First-principles data

[r2SCAN+rVV10] capacitor at V = 0 (film: wurtzite Al0.67Sc0.33N (0001), both electrodes: TiN (111) with Ti termination), 8 cation planes thick, ordered alloy with zigzag chains of the rarer cation, rock-salt TiN strained to fit the film, single domain, with 1/3 O added for each outermost cation at its top interface, polarized toward the top interface, at the interface that the polarization points away from (remark: not checked against measurements; the electrode is strained by up to 5.6%): areal density of N(film)–Ti(electrode) contacts = 25.3 per nm², min. contact length (film N to electrode Ti) = 2.22 angstrom, ⟨d⟩ of N(film)–Ti(electrode) contacts = 2.30 angstrom, areal density of Al(film)–Ti(electrode) contacts = 14.5 per nm², min. contact length (film Al to electrode Ti) = 2.63 angstrom, ⟨d⟩ of Al(film)–Ti(electrode) contacts = 2.87 angstrom
[r2SCAN+rVV10] a shorted capacitor of wurtzite Al0.86Sc0.14N (0001) between Ti(0001) electrodes, 8 cation planes thick, ordered alloy with zigzag chains of the rarer cation, hcp Ti strained to fit the film, single domain, at the interface that the polarization points away from (remark: not checked against measurements; an interface reacted): areal density of N(film)–Ti(electrode) contacts = 41.1 per nm², min. contact length (film N to electrode Ti) = 2.00 angstrom, ⟨d⟩ of N(film)–Ti(electrode) contacts = 2.15 angstrom, areal density of Al(film)–Ti(electrode) contacts = 32.9 per nm², min. contact length (film Al to electrode Ti) = 2.56 angstrom, ⟨d⟩ of Al(film)–Ti(electrode) contacts = 2.89 angstrom